Calculated properties

crystal, symmetry, case, functional, remark, energy of formation [eV/atom]
Zr6CdIn, Pm-3, 1 + 1 superlattice, DFT-PBEsol, -, -0.22
ordered TaAs0.5P0.5, Imm2, 3/3 superlattice, DFT (LDA), doubtful: it includes the strain energy of another functional's geometry, -0.78
Sn3Se, Pmm2, -, SevenNet-0 (machine-learned potential), -, -0.21
Y2CuAgO4, P-3m1, 2/2 superlattice, DFT-PBEsol, -, -2.37